First-principles data

We ran r2SCAN on ordered Hf$_{0.25}$Zr$_{0.25}$Ti$_{0.5}$O$_{2}$ (space group Cm) and found that its ΔH$_{f}$ is -3.6 eV atom⁻¹. When YGe (space group P6$_{3}$/mmc) (started as NiAs type) is calculated with r2SCAN, the theoretical density is 5.170 g/cm^3, the average nearest-neighbor distance is 2.987 Å, the unit cell dimension a is 3.922 Å, the lattice parameter c is 7.790 Å and the minimum distance from Y to any other atom is 2.987 Å. We ran MACE-MPA-0 (machine-learned potential) on Al$_{2}$CdZr (space group P4/mmm) (remark: without LO-TO splitting) and found that its ω$_{max}$(Γ) is 269 cm⁻¹. When NaCdCO3F (space group P-6m2) is calculated with r2SCAN, the CBM effective mass is 0.45 m_0. When Na2ZnBr4 (space group Cmmm) (-1% biaxial strain in the (001) plane) is calculated with MGGAC (remark: doubtful), the directional harmonic mean hole mass ⟨1/m$_{h}$*⟩⁻¹ is 3.837 m_0. We ran PET-OMat-S+D3(BJ) (machine-learned potential) on PbGe$_{3}$O$_{8}$ (space group C2/m) (+1.6% uniaxial strain along [010]) and found that its E(ε) − E(0) is 2.375 meV per atom and its longitudinal stress in uniaxial tension (+) or compression (−) is 4.428 GPa. When Mg$_{3}$P$_{2}$ (space group C2/m) (-1.6% biaxial strain in the (001) plane) is calculated with HSE06, the calculated smallest direct gap is 2.630 eV, the E(ε) − E(0) is 4.404 meV per atom and the average in-plane normal stress (+ tensile, − compressive) is -2.274 GPa. Experiment gives unstrained Mg3P2 (Ia-3) a band gap of 1.6 eV (approximate value). We ran HSEsol on ZrAgNO (space group P4/mmm) (at 10 GPa) and found that its calculated band gap E$_{g}$ is 0.0 eV.